{"compound": "C1 Ge2 Si3", "space_group": "Cm, #8", "system": "B_C (site 2 of 2), 1 in 6", "method": "PET-MAD-S 1.6 (machine-learned potential)", "ΔE_sub [eV]": -0.72}
{"compound": "Mg1 O2 Zn1", "space_group": "P3m1, #156", "system": "under -1% of biaxial strain in the (0001) plane", "method": "PBE", "calculated largest gap near EF [eV]": 1.724, "calculated electronic gap between occupied and empty levels [eV]": 1.724, "experiment": "Mg0.5Zn0.5O (alloy): band gap 4.5 eV (film, metastable solid solution)"}
{"compound": "In5 N8 Sc1 Y2", "space_group": "Pm, #6", "method": "optB88-vdW", "remark": "doubtful: it includes the strain energy of another functional's geometry", "energy relative to the composition-weighted average of Sc3YN4 and In3YN4 in their P21/m forms [meV atom⁻¹]": 16.18}
{"compound": "Ga3 In1 Se3 Te1", "space_group": "P3m1, #156", "system": "under -0.75% of biaxial strain in the (0001) plane (on the ordered crystal's own axes)", "method": "PBE+D3(BJ)", "a-axis length [Å]": 3.883, "c-axis lattice parameter [Å]": 16.51}
{"compound": "HfZrGe2O8", "space_group": "I-4", "system": "Ga substituting for Ge (site 2 of 2), 1 in 4", "method": "PBE", "remark": "doubtful: it includes the strain energy of another functional's geometry", "ΔE_sub [eV]": 1.07}
{"compound": "C1 Mo1 Ti1", "space_group": "P3m1, #156", "method": "PET-OMAD-S (machine-learned potential)", "remark": "without LO-TO splitting", "highest-frequency Γ mode without LO–TO splitting [1/cm]": 670}
{"compound": "La1 O8 Sc1 Ta2", "space_group": "C222, #21", "method": "PBEsol", "remark": "doubtful", "orientationally averaged effective hole mass (harmonic average) [m0]": 2.073}
{"compound": "Cl2 Li1 Na1(1 1 0) surface", "space_group": "P4/mmm, #123", "system": "10.7 Å film", "method": "PET-OMAD-S+D3(BJ) (machine-learned potential)", "surface formation energy [J/m²]": 0.33}